Simulation summary

## YSc2AlC in P4/mmm, (101) surface, ending in ScAlC over YSc
r²SCAN results
work function Φ: 3.81 eV

## LaCoSi3 in I4mm, (101) surface, ending in Si over Si and Co
r²SCAN results
work function Φ: 4.79 eV

## Mn2CoIn in Imm2, (011) surface, ending in half a plane of Mn over Mn and Co
r²SCAN results
work function Φ: 3.72 eV

## Ca2Ni4ZnP3 in P-4m2, (001) surface, terminated by half a plane of Ni, with ZnP beneath
r²SCAN results
work function Φ: 4.25 eV

## CaPt3Ga2 in P6/mmm, (20-21) surface, Ca-terminated, with Ga beneath
r²SCAN results
work function Φ: 3.76 eV

## D019 Fe3Ga, (10-11) surface, terminated by 2 Fe, with FeGa beneath
r²SCAN results
work function Φ: 4.03 eV

## half-Heusler DyPtSb, (311) surface, Pt-terminated, with Sb beneath
r²SCAN results
work function Φ: 4.53 eV

## UNiAl in P-62m, (11-21) surface, ending in 2 Ni over 2 U
r²SCAN results
work function Φ: 3.29 eV

## YMgGa in P-62m, (0001) surface, Mg3Ga2-terminated, with Y3Ga beneath
r²SCAN results
work function Φ: 3.68 eV

## HfCuGe in Pnma, (100) surface, terminated by half a plane of Hf, with Hf beneath
r²SCAN results
work function Φ: 3.45 eV

## δ-molybdenum mononitride in P6_3mc, (10-11) surface, N-terminated, with N and 4 Mo beneath
r²SCAN results
work function Φ: 3.77 eV
experiment: MoN (phase not stated): work function = 5.33 eV (capacitor top electrode material)

## FeIr7 in Fm-3m, (100) surface, terminated by 4 Ir, with FeIr3 beneath
r²SCAN results
work function Φ: 5.56 eV

## Sr2Zn4Ga3Sn in P-4m2, (112) surface, ending in Ga over Zn
r²SCAN results
work function Φ: 3.70 eV

## La5NiGa2 in Pbam, (110) surface, La-terminated, with La and 2 Ni beneath
r²SCAN results
work function Φ: 2.76 eV

## Cu3SbSe4 in I-42m, (110) surface, ending in Se over 2 Cu
r²SCAN results
work function Φ: 5.39 eV

## Mn5SiB2 in I4/mcm, (001) surface, ending in 2 Mn over MnB2
r²SCAN results
work function Φ: 3.50 eV